Simulation summary

We ran anisotropic Eliashberg theory in PBEsol on γ-TiAl (P4/mmm) and found that its T_c obtained by solving the anisotropic Eliashberg equations is 1.7 K. We ran r²SCAN+D4 on scandium oxyiodide (C2/m) and found that its E_form is -2.8 eV/atom. In experiments on K2SiF6 (Fm-3m), the formation enthalpy is -2956 kJ/mol (298 K). When cubic K2SiF6 (Fm-3m) is calculated with r²SCAN+rVV10, the E_form is -3.5 eV/atom. We ran HSE06 hybrid DFT on the rubidium lutetium oxide RbLuO₂ (R3̄m) and found that its theoretical VBM–CBM gap is 5.0 eV. When Cs2AgAlF6 (Fm-3m) is calculated with r2SCAN meta-GGA, the E_form is -3.1 eV/atom. When disodium metasilicate (Cmc2₁) is calculated with HSE06 hybrid DFT, the static dielectric constant κ is 5. When Ba₂SbCl (R3̄m) is calculated with r²SCAN+rVV10, the mean atomic volume is 39 Å3/atom. We ran HSE06+D3 on half-Heusler ZrRhSb and found that its total magnetic moment per atom is 0.0 μ_B/atom. When the tantalum beryllium boride TaBeB (P6̄m2) is calculated with isotropic Eliashberg theory in PBEsol, the isotropic Eliashberg T_c is 0.0 K. We ran PBEsol, fully quasi-harmonic on delta′-LiAl3 (Pm-3m) and found that its full-QHA α_V/3 at 300 K (PBEsol) is 20.5 ×10⁻⁶ K⁻¹. We ran r2SCAN meta-GGA on the potassium sodium oxide KNaO (P4/nmm) and found that its mean atomic volume is 16 Å3/atom. We ran r²SCAN+rVV10 on the (110) surface of niobium ruthenium antimonide NbRuSb (F4̄3m) and found that its workfunction is 4.2 eV.